DFT results

Q: What does r2SCAN+rVV10 give for a (0001)-oriented surface of SrZr₄Se₈ (R-3m) (outermost layer Sr, subsurface 4 Se)?
A: The work function is 1.7 eV.

Q: What does r2SCAN with HSE06 band edges give for a S-for-F substitution (S_F) in BaZn(CO₃)F₂ (P6₃/m) (remark: further charges may be stable)?
A: The transition level above valence band (+3/+1) is 1.32 eV, the transition level below conduction band (+3/+1) is 5.83 eV, the transition level above valence band (+1/0) is 2.09 eV, the transition level below conduction band (+1/0) is 5.06 eV, the transition level above valence band (0/-1) is 3.04 eV and the transition level below conduction band (0/-1) is 4.10 eV.

Q: What does HSE give for a (110)-oriented surface of NbRuSb half-Heusler (outermost layer NbRuSb, subsurface NbRuSb, from the bulk band edges)?
A: The ionization potential is 4.5 eV.

Task: estimate the r2SCAN with HSE06 band edges result for silver on the terbium site in TbErAg2Se4 (#35) (under the most favorable growth conditions for the defect).
Answer: formation energy with Fermi level at valence band top (charge 0) 1.51 eV, formation energy with Fermi level at valence band top (charge -1) 1.54 eV and formation energy with Fermi level at valence band top (charge -2) 1.64 eV

Q: What does r²SCAN give for the (001) surface of Y4Hf3O12 (P-1) (ending in 2 O over Hf)?
A: The outer atoms move out from slab middle (O) is -0.03 Å.

Task: estimate the r²SCAN result for an Y-for-Hf substitution adjacent to Li at an interstitial site (Y_Hf–Liᵢ) in monoclinic HfO₂.
Answer: binding energy (positive if they attract) (Y_Hf(-1) + Li_i(+1) → Y_Hf–Li_i(0)) 0.30 eV

Q: What does r²SCAN give for MgV₆O₁₅ (Cm)?
A: The volume is 12 Å³ per atom.

Q: What does HSE give for As on N's site in wurtzite GaN (P63mc) (remark: shallow levels aren't counted)?
A: The highest stable charge is 1 e and the lowest stable charge is 0 e.